Simulation summary

crystal  symmetry  theory  remark  density of electronic states g(E) within roughly 0.2 eV on either side of the Fermi level [states/eV per atom]
Br2 I4 Rb2 Ta1  I4/mmm  TASK  doubtful: a missing or small moment may come from starting with too little spin, or none  0.496